DFT results

| compound | space group | method | magnetization M [μ_B/atom] |
|---|---|---|---|
| CsTaN2 | I-42d | r²SCAN+rVV10 | 0.00 |